Simulation summary

Calculations on C on Si's site next to a vacancy of Si in 4H-SiC (P63mc) (4H polytype, charge -3, spin 1/2, on the hexagonal site of Si and the quasi-cubic site of Si, about Cs symmetry, nucleus: C with 4 Si at 1.87 to 1.91 Å, 2.91 Å from the atom with the most spin, mean of 2 alike) with DFT-HSE06 yield a principal ¹³C hyperfine coupling constant of smallest magnitude of 18.9 MHz, an intermediate-magnitude principal value of the ¹³C hyperfine tensor of 19.0 MHz, a principal ¹³C hyperfine coupling constant of largest magnitude of 29.2 MHz and a core-polarization contribution to the ¹³C isotropic hyperfine coupling constant of -3.01 MHz.